Calculated properties

B2 Ba2 Fe2 Mg1 O18 P4 (P1, #1) was studied in r²SCAN+U, where its VB1–VB2 splitting in the spin channel of the VBM equals 0.84 eV and its splitting between the highest spin-up and highest spin-down valence states equals 0.36 eV.